First-principles data

compound; system; theory; remark; result
gaseous MnCp(CO)(OH2); name: aqua(carbonyl)(cyclopentadienyl)manganese; G0W0@ωB97X-D3(BJ)//ωB97X-D3(BJ); "not checked against measurements; a ground state's spin is unsure"; "electron binding energy of occupied level 7, numbered downward from the highest with degenerate levels taken together 10.1 eV; electron binding energy of occupied level 8, numbered downward from the highest with degenerate levels taken together 10.4 eV; electron binding energy of occupied level 9, numbered downward from the highest with degenerate levels taken together 12.8 eV; electron binding energy of occupied level 10, numbered downward from the highest with degenerate levels taken together 13.3 eV; electron binding energy of occupied level 11, numbered downward from the highest with degenerate levels taken together 13.4 eV; electron binding energy of occupied level 12, numbered downward from the highest with degenerate levels taken together 13.9 eV"
gaseous WF3; name: tungsten trifluoride; G0W0@ωB97X-D3(BJ)//ωB97X-D3(BJ); "not checked against measurements; a ground state's spin is unsure"; electron binding energy of occupied level 7, numbered downward from the highest with degenerate levels taken together 36.5 eV
gaseous SiCpH; name: (cyclopentadienyl)hydridosilicon; G0W0@ωB97X-D3(BJ)//ωB97X-D3(BJ); -; "electron binding energy of occupied level 7, numbered downward from the highest with degenerate levels taken together 14.1 eV; electron binding energy of occupied level 8, numbered downward from the highest with degenerate levels taken together 16.1 eV; electron binding energy of occupied level 9, numbered downward from the highest with degenerate levels taken together 17.8 eV; electron binding energy of occupied level 10, numbered downward from the highest with degenerate levels taken together 18.4 eV"
gaseous ZrI4; name: zirconium tetraiodide; G0W0@ωB97X-D3(BJ)//ωB97X-D3(BJ); not checked against measurements; "electron binding energy of occupied level 7, numbered downward from the highest with degenerate levels taken together 21.1 eV; electron binding energy of occupied level 8, numbered downward from the highest with degenerate levels taken together 38.2 eV"
gaseous AsCl2(NiPr2); name: dichloro(diisopropylamino)arsine; G0W0@ωB97X-D3(BJ)//ωB97X-D3(BJ); -; "electron binding energy of occupied level 7, numbered downward from the highest with degenerate levels taken together 12.5 eV; electron binding energy of occupied level 8, numbered downward from the highest with degenerate levels taken together 12.7 eV; electron binding energy of occupied level 9, numbered downward from the highest with degenerate levels taken together 13.0 eV; electron binding energy of occupied level 10, numbered downward from the highest with degenerate levels taken together 13.3 eV; electron binding energy of occupied level 11, numbered downward from the highest with degenerate levels taken together 13.7 eV; electron binding energy of occupied level 12, numbered downward from the highest with degenerate levels taken together 13.8 eV"
gaseous TiF4(CO); name: carbonyltetrafluorotitanium; G0W0@ωB97X-D3(BJ)//ωB97X-D3(BJ); not checked against measurements; "electron binding energy of occupied level 7, numbered downward from the highest with degenerate levels taken together 17.9 eV; electron binding energy of occupied level 8, numbered downward from the highest with degenerate levels taken together 20.7 eV; electron binding energy of occupied level 9, numbered downward from the highest with degenerate levels taken together 36.4 eV; electron binding energy of occupied level 10, numbered downward from the highest with degenerate levels taken together 36.7 eV"
gaseous GeMe3(NMe2); name: (dimethylamino)trimethylgermane; G0W0@ωB97X-D3(BJ)//ωB97X-D3(BJ); -; "electron binding energy of occupied level 7, numbered downward from the highest with degenerate levels taken together 14.3 eV; electron binding energy of occupied level 8, numbered downward from the highest with degenerate levels taken together 15.0 eV; electron binding energy of occupied level 9, numbered downward from the highest with degenerate levels taken together 15.1 eV; electron binding energy of occupied level 10, numbered downward from the highest with degenerate levels taken together 15.3 eV; electron binding energy of occupied level 11, numbered downward from the highest with degenerate levels taken together 16.7 eV"
gaseous Hf(OEt)3; name: triethoxohafnium; G0W0@ωB97X-D3(BJ)//ωB97X-D3(BJ); not checked against measurements; "electron binding energy of occupied level 7, numbered downward from the highest with degenerate levels taken together 13.6 eV; electron binding energy of occupied level 8, numbered downward from the highest with degenerate levels taken together 14.2 eV; electron binding energy of occupied level 9, numbered downward from the highest with degenerate levels taken together 14.4 eV; electron binding energy of occupied level 10, numbered downward from the highest with degenerate levels taken together 15.5 eV; electron binding energy of occupied level 11, numbered downward from the highest with degenerate levels taken together 15.7 eV; electron binding energy of occupied level 12, numbered downward from the highest with degenerate levels taken together 16.0 eV"
gaseous Mo(NtBu)Me; name: (tert-butylimido)(methyl)molybdenum; G0W0@ωB97X-D3(BJ)//ωB97X-D3(BJ); not checked against measurements; "electron binding energy of occupied level 7, numbered downward from the highest with degenerate levels taken together 10.0 eV; electron binding energy of occupied level 8, numbered downward from the highest with degenerate levels taken together 10.0 eV; electron binding energy of occupied level 9, numbered downward from the highest with degenerate levels taken together 10.4 eV; electron binding energy of occupied level 10, numbered downward from the highest with degenerate levels taken together 12.2 eV; electron binding energy of occupied level 11, numbered downward from the highest with degenerate levels taken together 12.5 eV; electron binding energy of occupied level 12, numbered downward from the highest with degenerate levels taken together 13.2 eV"
gaseous HfOCl2; name: dichlorooxohafnium; G0W0@ωB97X-D3(BJ)//ωB97X-D3(BJ); not checked against measurements; "electron binding energy of occupied level 7, numbered downward from the highest with degenerate levels taken together 12.8 eV; electron binding energy of occupied level 8, numbered downward from the highest with degenerate levels taken together 13.3 eV; electron binding energy of occupied level 9, numbered downward from the highest with degenerate levels taken together 13.8 eV; electron binding energy of occupied level 10, numbered downward from the highest with degenerate levels taken together 24.7 eV; electron binding energy of occupied level 11, numbered downward from the highest with degenerate levels taken together 24.8 eV; electron binding energy of occupied level 12, numbered downward from the highest with degenerate levels taken together 26.9 eV"
gaseous Mo(Me-amd); name: (N,N'-dimethylacetamidinato)molybdenum; G0W0@ωB97X-D3(BJ)//ωB97X-D3(BJ); not checked against measurements; "electron binding energy of occupied level 7, numbered downward from the highest with degenerate levels taken together 8.8 eV; electron binding energy of occupied level 8, numbered downward from the highest with degenerate levels taken together 9.9 eV; electron binding energy of occupied level 9, numbered downward from the highest with degenerate levels taken together 10.3 eV; electron binding energy of occupied level 10, numbered downward from the highest with degenerate levels taken together 11.1 eV; electron binding energy of occupied level 11, numbered downward from the highest with degenerate levels taken together 11.4 eV; electron binding energy of occupied level 12, numbered downward from the highest with degenerate levels taken together 11.5 eV"
gaseous CoBr; name: cobalt monobromide; G0W0@ωB97X-D3(BJ)//ωB97X-D3(BJ); not checked against measurements; "electron binding energy of occupied level 7, numbered downward from the highest with degenerate levels taken together 11.2 eV; electron binding energy of occupied level 8, numbered downward from the highest with degenerate levels taken together 11.6 eV; electron binding energy of occupied level 9, numbered downward from the highest with degenerate levels taken together 11.7 eV; electron binding energy of occupied level 10, numbered downward from the highest with degenerate levels taken together 22.6 eV"
gaseous Sn(OH)3; name: trihydroxotin; G0W0@ωB97X-D3(BJ)//ωB97X-D3(BJ); not checked against measurements; "electron binding energy of occupied level 7, numbered downward from the highest with degenerate levels taken together 14.0 eV; electron binding energy of occupied level 8, numbered downward from the highest with degenerate levels taken together 16.5 eV; electron binding energy of occupied level 9, numbered downward from the highest with degenerate levels taken together 17.9 eV; electron binding energy of occupied level 10, numbered downward from the highest with degenerate levels taken together 30.3 eV; electron binding energy of occupied level 11, numbered downward from the highest with degenerate levels taken together 30.8 eV"
gaseous Ge(OH)(dmap); name: (1-dimethylamino-2-propoxo)(hydroxo)germanium; G0W0@ωB97X-D3(BJ)//ωB97X-D3(BJ); -; "electron binding energy of occupied level 7, numbered downward from the highest with degenerate levels taken together 12.9 eV; electron binding energy of occupied level 8, numbered downward from the highest with degenerate levels taken together 13.8 eV; electron binding energy of occupied level 9, numbered downward from the highest with degenerate levels taken together 14.3 eV; electron binding energy of occupied level 10, numbered downward from the highest with degenerate levels taken together 14.7 eV; electron binding energy of occupied level 11, numbered downward from the highest with degenerate levels taken together 14.8 eV; electron binding energy of occupied level 12, numbered downward from the highest with degenerate levels taken together 15.8 eV"
gaseous GeMe3(StBu); name: (tert-butanethiolato)trimethylgermane; G0W0@ωB97X-D3(BJ)//ωB97X-D3(BJ); -; "electron binding energy of occupied level 7, numbered downward from the highest with degenerate levels taken together 13.2 eV; electron binding energy of occupied level 8, numbered downward from the highest with degenerate levels taken together 13.8 eV; electron binding energy of occupied level 9, numbered downward from the highest with degenerate levels taken together 14.2 eV; electron binding energy of occupied level 10, numbered downward from the highest with degenerate levels taken together 14.4 eV; electron binding energy of occupied level 11, numbered downward from the highest with degenerate levels taken together 15.2 eV; electron binding energy of occupied level 12, numbered downward from the highest with degenerate levels taken together 15.2 eV"
gaseous MoCpMe2; name: (cyclopentadienyl)dimethylmolybdenum; G0W0@ωB97X-D3(BJ)//ωB97X-D3(BJ); "not checked against measurements; a ground state's spin is unsure"; "electron binding energy of occupied level 7, numbered downward from the highest with degenerate levels taken together 9.7 eV; electron binding energy of occupied level 8, numbered downward from the highest with degenerate levels taken together 9.8 eV; electron binding energy of occupied level 9, numbered downward from the highest with degenerate levels taken together 10.1 eV; electron binding energy of occupied level 10, numbered downward from the highest with degenerate levels taken together 10.6 eV; electron binding energy of occupied level 11, numbered downward from the highest with degenerate levels taken together 12.6 eV; electron binding energy of occupied level 12, numbered downward from the highest with degenerate levels taken together 13.0 eV"
gaseous Se(NH2)(NHtBu); name: amido(tert-butylamido)selenium; G0W0@ωB97X-D3(BJ)//ωB97X-D3(BJ); -; "electron binding energy of occupied level 7, numbered downward from the highest with degenerate levels taken together 13.3 eV; electron binding energy of occupied level 8, numbered downward from the highest with degenerate levels taken together 13.7 eV; electron binding energy of occupied level 9, numbered downward from the highest with degenerate levels taken together 14.1 eV; electron binding energy of occupied level 10, numbered downward from the highest with degenerate levels taken together 14.7 eV; electron binding energy of occupied level 11, numbered downward from the highest with degenerate levels taken together 15.5 eV; electron binding energy of occupied level 12, numbered downward from the highest with degenerate levels taken together 16.2 eV"
gaseous TiClBr; name: bromochlorotitanium; G0W0@ωB97X-D3(BJ)//ωB97X-D3(BJ); not checked against measurements; "electron binding energy of occupied level 7, numbered downward from the highest with degenerate levels taken together 13.3 eV; electron binding energy of occupied level 8, numbered downward from the highest with degenerate levels taken together 23.4 eV; electron binding energy of occupied level 9, numbered downward from the highest with degenerate levels taken together 24.3 eV"
gaseous NsBu2; name: di-sec-butylaminyl radical; G0W0@ωB97X-D3(BJ)//ωB97X-D3(BJ); not checked against measurements; "electron binding energy of occupied level 7, numbered downward from the highest with degenerate levels taken together 12.1 eV; electron binding energy of occupied level 8, numbered downward from the highest with degenerate levels taken together 12.3 eV; electron binding energy of occupied level 9, numbered downward from the highest with degenerate levels taken together 12.3 eV; electron binding energy of occupied level 10, numbered downward from the highest with degenerate levels taken together 12.6 eV; electron binding energy of occupied level 11, numbered downward from the highest with degenerate levels taken together 13.1 eV; electron binding energy of occupied level 12, numbered downward from the highest with degenerate levels taken together 13.5 eV"
gaseous InMe(OMe); name: methoxo(methyl)indium; G0W0@ωB97X-D3(BJ)//ωB97X-D3(BJ); not checked against measurements; "electron binding energy of occupied level 7, numbered downward from the highest with degenerate levels taken together 14.1 eV; electron binding energy of occupied level 8, numbered downward from the highest with degenerate levels taken together 14.2 eV; electron binding energy of occupied level 9, numbered downward from the highest with degenerate levels taken together 14.3 eV; electron binding energy of occupied level 10, numbered downward from the highest with degenerate levels taken together 14.7 eV; electron binding energy of occupied level 11, numbered downward from the highest with degenerate levels taken together 15.0 eV; electron binding energy of occupied level 12, numbered downward from the highest with degenerate levels taken together 15.2 eV"
gaseous PdO; name: palladium monoxide; G0W0@ωB97X-D3(BJ)//ωB97X-D3(BJ); not checked against measurements; "electron binding energy of occupied level 7, numbered downward from the highest with degenerate levels taken together 11.6 eV; electron binding energy of occupied level 8, numbered downward from the highest with degenerate levels taken together 11.8 eV; electron binding energy of occupied level 9, numbered downward from the highest with degenerate levels taken together 12.4 eV; electron binding energy of occupied level 10, numbered downward from the highest with degenerate levels taken together 13.5 eV; electron binding energy of occupied level 11, numbered downward from the highest with degenerate levels taken together 25.8 eV; electron binding energy of occupied level 12, numbered downward from the highest with degenerate levels taken together 28.5 eV"
gaseous TaCl3Br; name: bromotrichlorotantalum; G0W0@ωB97X-D3(BJ)//ωB97X-D3(BJ); not checked against measurements; "electron binding energy of occupied level 7, numbered downward from the highest with degenerate levels taken together 13.1 eV; electron binding energy of occupied level 8, numbered downward from the highest with degenerate levels taken together 13.4 eV; electron binding energy of occupied level 9, numbered downward from the highest with degenerate levels taken together 13.7 eV; electron binding energy of occupied level 10, numbered downward from the highest with degenerate levels taken together 13.9 eV; electron binding energy of occupied level 11, numbered downward from the highest with degenerate levels taken together 14.5 eV; electron binding energy of occupied level 12, numbered downward from the highest with degenerate levels taken together 24.1 eV"
gaseous Te(NMe2); name: (dimethylamido)tellurium; G0W0@ωB97X-D3(BJ)//ωB97X-D3(BJ); not checked against measurements; "electron binding energy of occupied level 7, numbered downward from the highest with degenerate levels taken together 12.4 eV; electron binding energy of occupied level 8, numbered downward from the highest with degenerate levels taken together 13.7 eV; electron binding energy of occupied level 9, numbered downward from the highest with degenerate levels taken together 14.3 eV; electron binding energy of occupied level 10, numbered downward from the highest with degenerate levels taken together 15.6 eV; electron binding energy of occupied level 11, numbered downward from the highest with degenerate levels taken together 15.7 eV; electron binding energy of occupied level 12, numbered downward from the highest with degenerate levels taken together 15.9 eV"
gaseous W(NH2); name: amidotungsten; G0W0@ωB97X-D3(BJ)//ωB97X-D3(BJ); "not checked against measurements; a ground state's spin is unsure"; "electron binding energy of occupied level 7, numbered downward from the highest with degenerate levels taken together 17.2 eV; electron binding energy of occupied level 8, numbered downward from the highest with degenerate levels taken together 26.7 eV"
gaseous YCp2Br; name: bromobis(cyclopentadienyl)yttrium; G0W0@ωB97X-D3(BJ)//ωB97X-D3(BJ); not checked against measurements; "electron binding energy of occupied level 7, numbered downward from the highest with degenerate levels taken together 13.0 eV; electron binding energy of occupied level 8, numbered downward from the highest with degenerate levels taken together 13.3 eV; electron binding energy of occupied level 9, numbered downward from the highest with degenerate levels taken together 13.6 eV; electron binding energy of occupied level 10, numbered downward from the highest with degenerate levels taken together 13.9 eV; electron binding energy of occupied level 11, numbered downward from the highest with degenerate levels taken together 17.7 eV; electron binding energy of occupied level 12, numbered downward from the highest with degenerate levels taken together 18.2 eV"
gaseous NF2Cl; name: chlorodifluoroamine; G0W0@ωB97X-D3(BJ)//ωB97X-D3(BJ); -; "electron binding energy of occupied level 7, numbered downward from the highest with degenerate levels taken together 19.0 eV; electron binding energy of occupied level 8, numbered downward from the highest with degenerate levels taken together 19.6 eV"
gaseous HSO2; name: hydridodioxosulfur; G0W0@ωB97X-D3(BJ)//ωB97X-D3(BJ); not checked against measurements; "electron binding energy of occupied level 7, numbered downward from the highest with degenerate levels taken together 16.4 eV; electron binding energy of occupied level 8, numbered downward from the highest with degenerate levels taken together 16.8 eV; electron binding energy of occupied level 9, numbered downward from the highest with degenerate levels taken together 17.0 eV; electron binding energy of occupied level 10, numbered downward from the highest with degenerate levels taken together 17.7 eV; electron binding energy of occupied level 11, numbered downward from the highest with degenerate levels taken together 18.3 eV; electron binding energy of occupied level 12, numbered downward from the highest with degenerate levels taken together 21.9 eV"
gaseous Co(CO)2(NO)(PH3); name: dicarbonyl(nitrosyl)(phosphine)cobalt; G0W0@ωB97X-D3(BJ)//ωB97X-D3(BJ); "not checked against measurements; spin-contaminated"; "electron binding energy of occupied level 7, numbered downward from the highest with degenerate levels taken together 11.9 eV; electron binding energy of occupied level 8, numbered downward from the highest with degenerate levels taken together 12.2 eV; electron binding energy of occupied level 9, numbered downward from the highest with degenerate levels taken together 14.5 eV; electron binding energy of occupied level 10, numbered downward from the highest with degenerate levels taken together 14.6 eV; electron binding energy of occupied level 11, numbered downward from the highest with degenerate levels taken together 14.7 eV; electron binding energy of occupied level 12, numbered downward from the highest with degenerate levels taken together 14.8 eV"
gaseous Mo(CO)3; name: tricarbonylmolybdenum; G0W0@ωB97X-D3(BJ)//ωB97X-D3(BJ); not checked against measurements; "electron binding energy of occupied level 7, numbered downward from the highest with degenerate levels taken together 18.2 eV; electron binding energy of occupied level 8, numbered downward from the highest with degenerate levels taken together 33.5 eV"
gaseous SeO(OH); name: hydroxooxoselenium; G0W0@ωB97X-D3(BJ)//ωB97X-D3(BJ); not checked against measurements; "electron binding energy of occupied level 7, numbered downward from the highest with degenerate levels taken together 13.9 eV; electron binding energy of occupied level 8, numbered downward from the highest with degenerate levels taken together 13.9 eV; electron binding energy of occupied level 9, numbered downward from the highest with degenerate levels taken together 14.9 eV; electron binding energy of occupied level 10, numbered downward from the highest with degenerate levels taken together 15.2 eV; electron binding energy of occupied level 11, numbered downward from the highest with degenerate levels taken together 17.4 eV; electron binding energy of occupied level 12, numbered downward from the highest with degenerate levels taken together 21.5 eV"
gaseous HfCl(NH3); name: amminechlorohafnium; G0W0@ωB97X-D3(BJ)//ωB97X-D3(BJ); not checked against measurements; "electron binding energy of occupied level 7, numbered downward from the highest with degenerate levels taken together 19.1 eV; electron binding energy of occupied level 8, numbered downward from the highest with degenerate levels taken together 23.3 eV; electron binding energy of occupied level 9, numbered downward from the highest with degenerate levels taken together 30.1 eV; electron binding energy of occupied level 10, numbered downward from the highest with degenerate levels taken together 39.4 eV"
gaseous LaFCl2; name: dichlorofluorolanthanum; G0W0@ωB97X-D3(BJ)//ωB97X-D3(BJ); not checked against measurements; "electron binding energy of occupied level 7, numbered downward from the highest with degenerate levels taken together 26.7 eV; electron binding energy of occupied level 8, numbered downward from the highest with degenerate levels taken together 27.5 eV; electron binding energy of occupied level 9, numbered downward from the highest with degenerate levels taken together 27.6 eV; electron binding energy of occupied level 10, numbered downward from the highest with degenerate levels taken together 35.2 eV"